r2SCAN+rVV10 predicts that cubic WCl6 (Im-3m) (under biaxial strain of +1% in the (001) plane) has a strain energy of 0.018 meV atom⁻¹ and a mean in-plane stress σ∥ (positive = tensile) of 0.217 GPa.

DFT-PBEsol gives tetragonal ordered In0.5Ga0.5N (P-4m2) (under biaxial strain of -2% in the (001) plane) a strain energy of 7.076 meV atom⁻¹ and a mean in-plane stress σ∥ (positive = tensile) of -4.153 GPa.

MACE-MPA-0 (machine-learned potential) gives cubic Na4MoWO8 (F-43m) (under uniaxial strain of +2.4% in the [110] direction) a strain energy of 1.631 meV atom⁻¹ and a uniaxial stress (tension positive) of 1.485 GPa.

DFT-PBEsol predicts that monoclinic CdZnW2O8 (P2) (+4.5% [001]/[010] shear strain) has a strain energy of 4.444 meV atom⁻¹ and a τ of 2.674 GPa.

DFT-PBE gives orthorhombic CuAlAsBr (I2_12_12_1) (under biaxial strain of -0.8% in the (001) plane) a strain energy of 0.859 meV atom⁻¹ and a mean in-plane stress σ∥ (positive = tensile) of -0.634 GPa.

DFT-PBEsol gives Ge5SiN8 (Pm) (-2.4% biaxial strain in the (001) plane) a strain energy of 16.28 meV atom⁻¹ and a mean in-plane stress σ∥ (positive = tensile) of -9.223 GPa.

GFN1-xTB (tight binding) predicts that rhombohedral ordered Ga0.5Al0.5P (R3m) (biaxially strained by -4.5% in the (0001) plane, cell otherwise fixed) has a strain energy of 42.04 meV atom⁻¹ and a mean in-plane stress σ∥ (positive = tensile) of -7.317 GPa.

PET-MAD-S 1.6 (machine-learned potential) predicts that Ba3ZrTi2O9 (P4/mmm) (-0.5% biaxial strain in the (001) plane) has a strain energy of 0.722 meV atom⁻¹ and a mean in-plane stress σ∥ (positive = tensile) of -1.736 GPa.

DFT (LDA) gives Ge5Si (P-3m1) (-1% biaxial strain in the (0001) plane) a strain energy of 2.718 meV atom⁻¹ and a mean in-plane stress σ∥ (positive = tensile) of -2.095 GPa.

PET-OMat-S (machine-learned potential) predicts that hexagonal ZrMn6Al3As3 (P-6m2) (under biaxial strain of +1.5% in the (0001) plane) has a strain energy of 6.748 meV atom⁻¹ and a mean in-plane stress σ∥ (positive = tensile) of 4.792 GPa.

SevenNet-l3i5 (machine-learned potential) predicts that Na4MgTe2Cl2 (I4/mmm) (-2.25% uniaxial strain along [110], other dimensions held) has a strain energy of 1.803 meV atom⁻¹ and a uniaxial stress (tension positive) of -1.001 GPa.

rigid-ion Morse (force field) gives orthorhombic BaTiO3 (under biaxial strain of +2% in the (001) plane) (remark: doubtful) a strain energy of 10.62 meV atom⁻¹ and a mean in-plane stress σ∥ (positive = tensile) of 6.436 GPa.

DFT-r2SCAN predicts that tetragonal CuO (P4_2/mmc) (biaxially strained by +1.6% in the (001) plane, cell otherwise fixed) (remark: doubtful) has a strain energy of 4.606 meV atom⁻¹.

MACE-MPA-0+D3(BJ) (machine-learned potential) predicts that cubic AlLaO3 (Pm-3m) (+3% uniaxial strain along [110], other dimensions held) has a strain energy of 11.30 meV atom⁻¹ and a uniaxial stress (tension positive) of 10.76 GPa.

rigid-ion Morse (force field) predicts that CoNi5O6 (P-3m1) (+2.4% biaxial strain in the (0001) plane) has a strain energy of 11.86 meV atom⁻¹ and a mean in-plane stress σ∥ (positive = tensile) of 8.226 GPa.

PET-MAD-S 1.6 (machine-learned potential) gives B20 RhSn (under uniaxial strain of +1% in the [110] direction) a strain energy of 0.815 meV atom⁻¹ and a uniaxial stress (tension positive) of 1.426 GPa.

DFT-PBE predicts that zircon-type CaCrO4 (under biaxial strain of +1.5% in the (001) plane) has a strain energy of 1.807 meV atom⁻¹ and a mean in-plane stress σ∥ (positive = tensile) of 1.584 GPa.

r2SCANh gives tetragonal Cu2InAlTe4 (I-4) (under uniaxial strain of +2.4% in the [110] direction) (remark: doubtful: it includes the strain energy of another functional's geometry) a strain energy of 1.405 meV atom⁻¹.

PET-MAD-S 1.6 (machine-learned potential) gives hexagonal TiMoRu6 (P-6m2) (under biaxial strain of +1.6% in the (11-20) plane) a strain energy of 7.375 meV atom⁻¹ and a mean in-plane stress σ∥ (positive = tensile) of 5.297 GPa.

PBE+D3 gives trigonal SnSi5C6 (P3m1) (under biaxial strain of -1.2% in the (0001) plane) (remark: doubtful: it includes the strain energy of another functional's geometry) a strain energy of 3.911 meV atom⁻¹.

SevenNet-0 (machine-learned potential) gives orthorhombic V2TaNbO8 (Immm) (under uniaxial strain of +0.8% in the [001] direction) a strain energy of 0.238 meV atom⁻¹ and a uniaxial stress (tension positive) of 0.874 GPa.

DFT-PBE gives monoclinic PtPdF8 (C2) (under uniaxial strain of -0.5% in the [100] direction) a strain energy of 0.069 meV atom⁻¹ and a uniaxial stress (tension positive) of -0.172 GPa.

PET-OMat-S (machine-learned potential) predicts that rhombohedral ordered ZnSe0.5Te0.5 (R3m) (biaxially strained by +1.5% in the (0001) plane, cell otherwise fixed) has a strain energy of 4.174 meV atom⁻¹ and a mean in-plane stress σ∥ (positive = tensile) of 1.602 GPa.

DFT-PBEsol gives tetragonal ZrO2 (P4_2/nmc) (under uniaxial strain of -0.5% in the [001] direction) a strain energy of 0.353 meV atom⁻¹ and a uniaxial stress (tension positive) of -1.521 GPa.